Computed values

Crystal  Symmetry  System  Theory  Remark  Result
W6PtAg  Pm-3  -  PBE  doubtful: it includes the strain energy of another functional's geometry  ΔEf 0.30 eV/atom
ordered Cd0.75Hg0.25S0.25Te0.75  Pmm2  on the lattice of Zn3HgSTe3  PBEsol  -  mean NN distance 2.538 Å; Cd-site bond length averaged over the 4 nearest neighbours 2.620 Å
Mg2PtPb  P6_3/mmc  -  PBE  -  computed energy gap 0.00 eV
Sr2CdFeO4  I4/mmm  -2.4% biaxial strain in the (100) plane  PET-OMat-S (machine-learned potential)  -  E(ε) − E(0) 11.24 meV/atom; average in-plane normal stress (+ tensile, − compressive) -5.144 GPa
PtZn3Se3Te  P4/mmm  -  PET-OMat-S (machine-learned potential)  without LO-TO splitting  ω_max(Γ) 168 cm-1
Sc2Nb2AuCu  Cm  +0.75% biaxial strain in the (001) plane  PBEsol  -  cell volume per atom 17.8 Å^3/atom
Rb3ZnCl5  I4/mcm  -  PBEsol  -  cell volume per atom 29.7 Å^3/atom
BiAlSb2Te6  R3m  +0.8% biaxial strain in the (0001) plane  optB88-vdW  -  near-Fermi-level density of states (DOS, window half-width ≈ 0.2 eV) 0.033 states/eV per atom; E(ε) − E(0) 1.003 meV/atom; average in-plane normal stress (+ tensile, − compressive) 0.592 GPa